First-principles data

Formula & System & Method & Remark & Result \\
\hline
amorphous InGaZnO4 of low density (5.24 g/cm³) & O atom (bonded to 1 In, 1 Ga and 1 Zn at 1.83 to 2.07 Å), defect-free, quenched sample 5 & r2SCAN with semicore states & such values missed their lab check; a learned potential made the glass & C_Q(¹⁷O) 5.01 MHz \\
α-cristobalite SiO$_2$(101) terminated by 4.9 non-geminal single silanol groups per nm² & reaction O-Zr(NMe2)3* → O-Zr(NMe2)(NMeCH2)* + HNMe2 (hydrogen transfer between ligands; following O-H* + Zr(NMe2)4 → O-Zr(NMe2)3* + HNMe2; the grafted Zr is bonded to one O and one OH of the surface), surface supercell of 1.63 nm² & transition-state theory on rev-vdW-DF2//r2SCAN+rVV10 & not checked against measurements; a lower path may exist & log10 of k in 1/s for the activated step at a temperature of 100 °C -3.6; log10 of k in 1/s for the activated step at a temperature of 200 °C -0.3; log10 of k in 1/s for the activated step at a temperature of 300 °C 1.9; log10 of k in 1/s for the activated step at a temperature of 400 °C 3.5 \\
clean ($\bar{1}$11) face of HfO$_2$ in the monoclinic phase & N atom (in C2H6N; bonded to 2 C, and to 2 Hf of the surface) of the adsorbed product of the step SiMe3(NMe2) → SiMe3* + NMe2*, 0.76 nm⁻² coverage & r2SCAN ΔSCF on r2SCAN+rVV10 geometries & not checked against measurements; the product may have lower forms & ΔBE(N 1s) vs. N bonded to 2 C and 1 Si in Me3SiNMe2(g) -0.86 eV; initial-state component of the N 1s chemical shift with respect to N with one Si and 2 C neighbours in N,N-dimethyltrimethylsilylamine vapour 0.90 eV; ΔBE_FS(N 1s) (final-state term, vs N bonded to 2 C and Si in gas-phase Me3SiNMe2) -1.76 eV \\
CH3C(CH2)(CH3)NH2 adsorbed on Ru(0001) & - & r2SCAN+rVV10//rev-vdW-DF2 & the same calculation in rev-vdW-DF2 missed its lab check & reaction energy to form it from the gases CH$_4$, NH$_3$ and H$_2$ 1.59 eV \\